Crystal	Symmetry	Method	Result
NaLiSi3O7	Cc, #9	r²SCAN	formation energy -2.8 eV/atom
LaCoIn5	P4/mmm	r²SCAN	volume 23 Å³/atom